formula  symmetry  case  theory  ρλ perpendicular to the c-axis [10⁻¹⁶ Ω m²]  c-axis resistivity–mean free path product [10⁻¹⁶ Ω m²]  energy relative to the unstrained structure [meV/atom]  direction-averaged in-plane stress σ$_{ip}$ (positive for tension) [GPa]
rock-salt titanium mononitride  Fm$\bar{3}$m, #225  under biaxial strain of +1.2% in the (111) plane  DFT (PBEsol)  6.092  5.861  4.738  6.815